Simulation summary

According to vdW-DF-cx, Si2Te (R-3m) has a cell volume per atom of 24.4 Å^3/atom.
At the r²SCAN level, BiPd2O4 (P-1) shows a cell volume per atom of 12.9 Å^3/atom.
According to HSE06, Ag2GaBO4 (I-4) has a cell volume per atom of 11.3 Å^3/atom.
At the r²SCAN level, LaAl4 (I4/mmm) shows a cell volume per atom of 21.2 Å^3/atom.